Simulation summary

BaLa2ZnO5 in I4/mcm by r2SCAN meta-GGA → density of states effective mass for electrons 1.1 m_0, conduction band effective density of states N_c at 300 K 2.8e+19 cm^-3, energy separation between the two lowest conduction bands 0.93 eV, valence-band hole effective mass 1.5 m_0, hole DOS mass m_dh 2.4 m_0, N_v at 300 K 9.6e+19 cm^-3
TlAgThCl6 in P-31c by r2SCAN+rVV10 → density of states effective mass for electrons 30 m_0, conduction band effective density of states N_c at 300 K 4.1e+21 cm^-3, energy separation between the two lowest conduction bands 0.00 eV, valence-band hole effective mass 2.1 m_0, hole DOS mass m_dh 3.0 m_0, N_v at 300 K 1.3e+20 cm^-3
CaGdAgF6 in P-6 by r2SCAN meta-GGA → density of states effective mass for electrons 0.71 m_0, conduction band effective density of states N_c at 300 K 1.5e+19 cm^-3, spacing of the two lowest conduction bands in the spin channel of the CBM 0.49 eV, valence-band hole effective mass 19 m_0, hole DOS mass m_dh 18 m_0, N_v at 300 K 2e+21 cm^-3
Y3In3HfSe8 in R-3m by r2SCAN+rVV10 → density of states effective mass for electrons 0.97 m_0, conduction band effective density of states N_c at 300 K 2.4e+19 cm^-3, energy separation between the two lowest conduction bands 0.31 eV, valence-band hole effective mass 0.25 m_0, hole DOS mass m_dh 0.28 m_0, N_v at 300 K 3.8e+18 cm^-3
Rb2Li2TiSe4 in P42/mcm by r2SCAN+rVV10 → density of states effective mass for electrons 2.9 m_0, conduction band effective density of states N_c at 300 K 1.2e+20 cm^-3, energy separation between the two lowest conduction bands 0.00 eV, valence-band hole effective mass 1.0 m_0, hole DOS mass m_dh 1.7 m_0, N_v at 300 K 5.6e+19 cm^-3
Cd2MnPuO6 in R-3 by r2SCAN+U → density of states effective mass for electrons 3.1 m_0, conduction band effective density of states N_c at 300 K 1.4e+20 cm^-3, spacing of the two lowest conduction bands in the spin channel of the CBM 0.13 eV, separation between the spin-up and spin-down conduction band minima 0.88 eV, valence-band hole effective mass 1.4 m_0, hole DOS mass m_dh 0.80 m_0
Li2CeNdO2Te2 in P4mm by r2SCAN meta-GGA → density of states effective mass for electrons 7.0 m_0, conduction band effective density of states N_c at 300 K 4.6e+20 cm^-3, spacing of the two lowest conduction bands in the spin channel of the CBM 0.00 eV, hole DOS mass m_dh 17 m_0, N_v at 300 K 1.7e+21 cm^-3, energy separation to the next valence band of the same spin 0.01 eV
C10H21ClN2O in P21 by r2SCAN+rVV10 → density of states effective mass for electrons 11 m_0, conduction band effective density of states N_c at 300 K 8.8e+20 cm^-3, energy separation between the two lowest conduction bands 0.00 eV, valence-band hole effective mass 3.9 m_0, hole DOS mass m_dh 5.0 m_0, N_v at 300 K 2.8e+20 cm^-3
Na2UMoO6 in P21/c by r2SCAN+U → density of states effective mass for electrons 1.4 m_0, conduction band effective density of states N_c at 300 K 4.3e+19 cm^-3, spacing of the two lowest conduction bands in the spin channel of the CBM 0.18 eV, separation between the spin-up and spin-down conduction band minima 0.33 eV, valence-band hole effective mass 1.2 m_0, hole DOS mass m_dh 2.0 m_0
Dy3CuGeSe7 in P63 by r2SCAN meta-GGA → density of states effective mass for electrons 0.81 m_0, conduction band effective density of states N_c at 300 K 1.8e+19 cm^-3, energy separation between the two lowest conduction bands 0.47 eV, valence-band hole effective mass 0.91 m_0, hole DOS mass m_dh 1.7 m_0, N_v at 300 K 5.3e+19 cm^-3
Rb2AgNbO4 in I-4 by r2SCAN meta-GGA → density of states effective mass for electrons 0.71 m_0, conduction band effective density of states N_c at 300 K 1.5e+19 cm^-3, energy separation between the two lowest conduction bands 1.74 eV, valence-band hole effective mass 4.1 m_0, hole DOS mass m_dh 6.3 m_0, N_v at 300 K 4e+20 cm^-3
Sc2CrF8 in C2/m by r2SCAN+U → density of states effective mass for electrons 2.2 m_0, conduction band effective density of states N_c at 300 K 8.1e+19 cm^-3, spacing of the two lowest conduction bands in the spin channel of the CBM 0.49 eV, separation between the spin-up and spin-down conduction band minima 0.49 eV, valence-band hole effective mass 4.2 m_0, hole DOS mass m_dh 5.5 m_0
Cu3Ti2Ta2O12 in C2/m by r2SCAN meta-GGA → density of states effective mass for electrons 3.4 m_0, conduction band effective density of states N_c at 300 K 1.6e+20 cm^-3, spacing of the two lowest conduction bands in the spin channel of the CBM 0.09 eV, valence-band hole effective mass 2.9 m_0, hole DOS mass m_dh 4.0 m_0, N_v at 300 K 2e+20 cm^-3
C12H16F6N2O4V2 in P-1 by r2SCAN+rVV10 → density of states effective mass for electrons 10 m_0, conduction band effective density of states N_c at 300 K 8.2e+20 cm^-3, spacing of the two lowest conduction bands in the spin channel of the CBM 0.00 eV, hole DOS mass m_dh 27 m_0, N_v at 300 K 3.4e+21 cm^-3, energy separation to the next valence band of the same spin 0.00 eV
Hf3N4 in Pnma by r2SCAN meta-GGA → density of states effective mass for electrons 0.75 m_0, conduction band effective density of states N_c at 300 K 1.6e+19 cm^-3, energy separation between the two lowest conduction bands 0.14 eV, valence-band hole effective mass 0.73 m_0, hole DOS mass m_dh 0.73 m_0, N_v at 300 K 1.6e+19 cm^-3
Rb2NaPaSe4 in P2/m by r2SCAN+rVV10 → density of states effective mass for electrons 16 m_0, conduction band effective density of states N_c at 300 K 1.6e+21 cm^-3, energy separation between the two lowest conduction bands 0.01 eV, valence-band hole effective mass 2.0 m_0, hole DOS mass m_dh 3.0 m_0, N_v at 300 K 1.3e+20 cm^-3